Compound  Space group  System  Method  Result  expt.
Sr2HfGeO6  P63/mmc  -  r²SCAN+rVV10  crystallographic density Dx 6.79 g/cm^3; energy relative to the most stable decomposition products 33 meV/atom; E_coh 6.30 eV/atom  -
SrNiPt  Imma  -  DFT (r2SCAN)  crystallographic density Dx 10.33 g/cm^3; energy relative to the most stable decomposition products 101 meV/atom; E_coh 4.54 eV/atom; total DOS at the Fermi energy 0.76 per eV per atom  -
Mn2AlIrO6  R3  -  r²SCAN+U  crystallographic density Dx 6.81 g/cm^3; energy relative to the most stable decomposition products 89 meV/atom; total DOS at the Fermi energy 0.17 per eV per atom  -
RbFeO2  I-42d  -  r²SCAN+U  crystallographic density Dx 4.24 g/cm^3  -
VCoNi2  No. 139  -  DFT (r2SCAN)  crystallographic density Dx 8.59 g/cm^3; E_coh 4.82 eV/atom  -
iron cobaltite (Co2FeO4)  No. 166  -  DFT (r2SCAN)  crystallographic density Dx 5.67 g/cm^3; energy relative to the most stable decomposition products 53 meV/atom; E_coh 5.04 eV/atom; total DOS at the Fermi energy 0.51 per eV per atom  -
CsCu3O2  No. 164  -  DFT (PBE)  crystallographic density Dx 4.39 g/cm^3; energy relative to the most stable decomposition products -36 meV/atom; E_coh 3.66 eV/atom  -
Re3Te2S2Cl  No. 2  -  DFT (PBE)  crystallographic density Dx 7.09 g/cm^3; energy relative to the most stable decomposition products 12 meV/atom; E_coh 4.92 eV/atom  -
NaGeP  P63mc  -  DFT (r2SCAN)  crystallographic density Dx 3.25 g/cm^3; energy relative to the most stable decomposition products -24 meV/atom; E_coh 3.15 eV/atom  -
TeO3  R-3  no spin  r²SCAN+U  crystallographic density Dx 5.00 g/cm^3  TeO3 (amorphous, α): density 5.075 g/cm³ (289 K)
cobalt rhodite (CoRh2O4)  No. 227  -  DFT (PBE)  crystallographic density Dx 6.97 g/cm^3; energy relative to the most stable decomposition products 87 meV/atom; E_coh 4.85 eV/atom  -
Ag2BaGeTe4  I222  -  r²SCAN+rVV10  crystallographic density Dx 6.08 g/cm^3; energy relative to the most stable decomposition products 16 meV/atom; E_coh 3.42 eV/atom; total DOS at the Fermi energy 0.05 per eV per atom  -
FeCo4  Pnma  -  DFT (PBE)  crystallographic density Dx 8.77 g/cm^3; energy relative to the most stable decomposition products 60 meV/atom; E_coh 4.97 eV/atom; total DOS at the Fermi energy 1.06 per eV per atom  -
zinc aluminum telluride (ZnAl2Te4)  No. 121  -  r²SCAN+rVV10  crystallographic density Dx 4.81 g/cm^3; energy relative to the most stable decomposition products 100 meV/atom; E_coh 3.19 eV/atom  ZnAl2Te4 (phase not stated): density 4.95 g/cm³
strontium aluminum fluoride (SrAlF5)  No. 15  -  DFT (r2SCAN)  crystallographic density Dx 3.42 g/cm^3; energy relative to the most stable decomposition products 46 meV/atom; E_coh 5.41 eV/atom  -
GaTeCl  No. 156  -  r²SCAN+D4  crystallographic density Dx 4.17 g/cm^3  GaTeCl (phase not stated): density 4.17 g/cm³